DFT-r2SCAN run on wurtzite gallium(III) nitride [P6_3mc], defect pair of a H interstitial defect and a N self-interstitial, charge 0, C1 symmetry, local vibrational mode: the 5th highest of 8 finished: deuterium isotopic shift Δν in the harmonic approximation (D substituted for the defect H) = -23.0 cm-1, ratio of harmonic wavenumbers before and after replacing the H atom in the defect with deuterium = 1.029, isotopic shift in harmonic frequency on replacing the defect's ¹⁴N with ¹⁵N = -22.1 cm-1
DFT-r2SCAN run on 4H-SiC [P63mc], interstitial C, 4H polytype, charge 0, Cs symmetry, local vibrational mode: the 2nd highest of 4, an asymmetric Si-C-Si stretch (remark: the ground state's spin is unsure) finished: Δω_harm (¹²C→¹³C at defect C) = -30.9 cm-1
DFT-r2SCAN run on diamond cubic silicon [Fd-3m], defect pair of Au at a substitutional site and B at a substitutional site, charge +1, C3v symmetry, local vibrational mode: the only one, 2-fold degenerate finished: Δω_harm (¹¹B→¹⁰B at defect B) = 22.0 cm-1
DFT-r2SCAN run on α-quartz SiO2 [P3221], Hf on Si's site next to N on O's site, charge +2, C1 symmetry, local vibrational mode: the only one, mainly a stretch of O-N (remark: its lab check passed, but had no case like this; may lie within the host's longitudinal optical band) finished: isotopic shift in harmonic frequency on replacing the defect's ¹⁴N with ¹⁵N = -24.7 cm-1, ¹⁶O → ¹⁸O isotope shift of the harmonic frequency for an O atom 1.33 Å from the defect N atom = -27.0 cm-1
DFT-r2SCAN run on m-hafnia, N interstitial defect, charge +3, C1 symmetry, local vibrational mode: the 2nd highest of 3, mainly a stretch of O-N (remark: its lab check passed, but had no case like this) finished: isotopic shift in harmonic frequency on replacing the defect's ¹⁴N with ¹⁵N = -24.9 cm-1, ¹⁶O → ¹⁸O isotope shift of the harmonic frequency for an O atom 1.28 Å from the defect N atom = -21.8 cm-1
DFT-r2SCAN run on alpha-aluminum oxide [R-3c], defect pair of a substitutional C impurity at the Al site and a substitutional Ca impurity at the Al site, charge -2, C1 symmetry, local vibrational mode: the highest of 2, mainly a stretch of O-C (remark: its lab check passed, but had no case like this) finished: Δω_harm (¹²C→¹³C at defect C) = -29.4 cm-1, ¹⁶O → ¹⁸O isotope shift of the harmonic frequency for an O atom 1.31 Å from the defect C atom = -25.3 cm-1
DFT-r2SCAN run on β-Si3N4 [P63/m], B on Si's site next to C on Si's site, charge +1, Cs symmetry, local vibrational mode: the 3rd highest of 4 found about its light atoms, in a phonon gap (remark: its lab check passed, but had no case like this; further local modes may be missing) finished: Δω_harm (¹¹B→¹⁰B at defect B) = 5.9 cm-1